According to HSE06, an O_i center in ferroelectric orthorhombic HfO2 (overall spin moment 1 μB when the defect charge is -1, 0 μB when it is -2) (remark: one charge is never the lowest (negative U)) has a (2-/-) defect level above the top of the valence band of 1.85 eV and a (2-/-) defect level below the bottom of the conduction band of 4.24 eV.
At the RPBE on rescaled r2SCAN geometries level, (0001) cleavage through a layer of substitutional W on Ru sites in Ru (P63/mmc, no. 194) (Γ_W = 3.95 nm⁻² (1 per 4 primitive 2D cells), cell charge q = 0, cleaved between atomic planes spaced by 2.13 Å) (remark: not checked against measurements) shows a change in unrelaxed cleavage energy per W atom with respect to the pristine crystal of 0.26 eV, a σ_max of the rigid traction–separation curve (estimated at the r²SCAN peak position) of 36.0 GPa and a relative shift of the maximum traction from the pure-crystal value, estimated at the opening of maximum traction in r2SCAN of 3.0 %.
At the r2SCAN with HSE06 band edges + a hydrogenic model with r2SCAN's band mass level, a Se_Sb center in ordered AlSb0.125As0.875 (F-43m, no. 216) (chemically ordered alloy) (remark: this method missed its lab check) shows a (0/+) defect level above the top of the valence band of 1.62 eV and a (0/+) defect level below the bottom of the conduction band of 0.03 eV.
According to binary-encounter-Bethe (BEB) theory on Hartree-Fock orbitals with an ωB97M-V threshold, gaseous TeMe(NHtBu) (name: (tert-butylamido)(methyl)tellurium) (remark: not checked against measurements) has a σ_ion (total, electron impact, 8 eV) of 0.107 Å², a σ_ion (total, electron impact, 10 eV) of 0.945 Å², a σ_ion (total, electron impact, 12 eV) of 1.92 Å², a σ_ion (total, electron impact, 15 eV) of 3.94 Å², a σ_ion (total, electron impact, 20 eV) of 8.49 Å² and a σ_ion (total, electron impact, 30 eV) of 15.0 Å².
At the r²SCAN level, an O atom (of a hydroxyl; neighbours In at 2.10 Å (which has 6 O), In at 2.12 Å (6 O); H at 0.982 Å; 0.98 Å from the defect) at interstitial H (charge +1; as a hydroxyl; nearest metals In at 2.5 Å, In at 2.5 Å, In at 2.6 Å, In at 2.9 Å and Ga at 3.0 Å) in amorphous ternary oxide containing indium and gallium in a mole ratio of 2 to 1 (remark: not checked against measurements; a learned potential made the glass; without the cell's charged background, about 0.2 eV higher per unit of positive charge; with the core hole its sign may differ) shows an initial-state O 1s core-level shift (CLS) from the mean O binding energy in the defect-free film of 0.20 eV and a defect-induced initial-state shift in the O 1s binding energy of the same atom of 0.85 eV.
According to DD-r2SCAN, Sn_Ga–V_O in β-Ga2O3 (C2/m, no. 12) (Ga site: 4-fold O coordination, mean distance 1.84 Å, O site: 3-fold Ga coordination, mean distance 1.91 Å, net moment 1 μB (q = +2) and 0 μB (q = +1), metastable geometry for q = +2) (remark: one charge is never the lowest (negative U); the pair isn't bound at some charges; such values missed their lab check) has an Eem^vert (e⁻ capture, initial q = +2) of 2.55 eV and a vertical excitation energy from the defect level to the CBM, initial charge state +1 of 4.71 eV.
At the PBEsol ΔSCF on r2SCAN+rVV10 geometries level, a surface Al atom (bonded to 3 O, and to O of the adsorbate; 0.3 Å above the adsorbate-free surface's top heavy atom) beside intact adsorbed WOCl4 on bare α-Al2O3 (0001) substrate (surface coverage 0.73 nm⁻²) (remark: its lab check passed, but had no case like this; partly dissociated, with a bond stretched by over 18%; at best metastable, as a reacted form is lower; a bond of the surface opens) shows a XPS chemical shift of Al 2p3/2 from the substrate component of 0.16 eV.
At the ωB97M-V/SMD//B3LYP-D4 level, the splitting of the silicon model compound SiF3-SiH2SiH3 at the Si-Si bond by HF in water (3 added explicit waters, c(etchant) = 1 mol/L, along the associative path) (remark: this method missed its lab check; the change with temperature is unreliable; B3LYP-D4 and ωB97M-V disagree, so the saddle may be misplaced) shows an overall free-energy barrier ΔG‡ (80 °C, largest climb from the reactants or any earlier minimum) of 101.2 kJ/mol and a base-10 logarithm of the per-bond Eyring rate in s⁻¹ at 80 °C and an etchant concentration of 1 mol L⁻¹ of -2.1.
At the r2SCAN+rVV10 level, the reaction Si2H6(g) → SiH3* + SiH3* (dissociative adsorption; SiH3 goes to the Si atom and SiH3 to the C atom) at two bonded surface atoms (bare Si and bare C) on 4H-SiC(11-20) slab with the remaining surface sites capped by H atoms (simulation cell of area 1.07 nm²) shows a length of the new Si-Si bond in the product of 2.42 Å and a newly formed Si–C bond distance in the final state of 1.91 angstrom.
At the RPBE ΔSCF on r2SCAN+rVV10 geometries level, a C atom (bonded to 2 H, C and S) of intact adsorbed BuSH on distorted cubic TaN(100) without adsorbates (surface coverage 0.65 nm⁻²) (remark: not checked against measurements; the thin slab distorts; the surface is metastable, as it has a lower form; the slab is probably too thin, so it may be 0.4 eV off) shows a core-level C 1s binding-energy shift (relative to C bonded to 2 H, C and S in gaseous BuSH, after adding the adsorbate-free surface's work function) of -1.90 eV.
According to HSE06 (partly with r2SCAN force constants) + T-matrix and Boltzmann transport, interstitial As in wurtzite GaN (P63mc) (charge +3, no free-carrier scattering, 1e20 defects/cm³) (remark: the same calculation in r2SCAN missed its lab check on dopants that give free carriers; the defect's scattering is probably a little low) has an average rate of phonon scattering by defects at 1 THz from bond-stiffness changes alone of 0.13 ns⁻¹, an average rate of phonon scattering by defects at 1.5 THz from bond-stiffness changes alone of 0.92 ns⁻¹, an average rate of phonon scattering by defects at 2 THz from bond-stiffness changes alone of 5.2 ns⁻¹, an average rate of phonon scattering by defects at 3 THz from bond-stiffness changes alone of 72 ns⁻¹, an average rate of phonon scattering by defects at 4 THz from bond-stiffness changes alone of 160 ns⁻¹ and an average rate of phonon scattering by defects at 6 THz from bond-stiffness changes alone of 160 ns⁻¹.
According to r²SCAN, a free-standing 0.99 nm diameter [110] nanowire of Os2Al3 (I4/mmm) (25 atoms per repeat, as Al15Os10) (remark: this method missed its lab check on elements' work functions; partly reconstructed from the ideal cut; magnetic here, unlike the bulk, perhaps spuriously) has a workfunction ϕ of 4.39 eV.
At the r2SCAN+rVV10 level, a restructured bare (001) surface of monoclinic ZrO2 following exchange of 2.8 oxygen atoms per nm² for 2 F apiece (cell area 1.07 nm²) shows a N_broken (back bonds, per cell) of 0.
According to optB86b-vdW, a bilayer of GaSe-type GaInS2 (S-In-Ga-S from the bottom) on ZrS2 in AbC AbbA stacking (sites lettered from the bottom, anions in capitals, strained to a common lattice) (remark: not checked against measurements) has a van der Waals gap (distance between facing atomic planes) of 2.944 angstrom, an electrostatic potential jump from the vacuum below to the vacuum above of 394.6 mV, an interlayer shear mode (SM) frequency for rigid layers of 18.0 cm^-1 and a rigid-layer breathing mode frequency of 34.2 cm^-1.
At the rev-vdW-DF2 level, Ni(CH3CH(CH2)CH3)Cl adsorbed on Al-terminated NiAl(100) (remark: this method missed its lab check) shows an E_f (vs. Ni(s), CH4(g), HCl(g), H2(g)) of -0.53 eV.
At the HSE06 level, interstitial C near the interface of Al2O3 on 4H-SiC(0001) (1.1 Å into the amorphous Al2O3 from interface 1, the Si face, (0001), of 4H-SiC against Al2O3, bonded to 1 Al + 2 O at charge +2, bonded to 3 Al + 1 O at charge -2) (remark: one site in one model; a metastable level; includes a wider rearrangement of the stack; the defect moves or rebonds away from this site; not converged with the cell's size; its depth differs with its charge; this method missed its lab check) shows a trap energy ET − EV for the -1/-2 transition, with EV of 4H-SiC of 1.78 eV, a -1/-2 defect level measured down from the conduction-band bottom of 4H-SiC of 1.35 eV, a (-1/-2) charge transition level above the VBM of amorphous Al2O3 of 3.49 eV and a (-1/-2) charge transition level below the CBM of amorphous Al2O3 of 1.94 eV.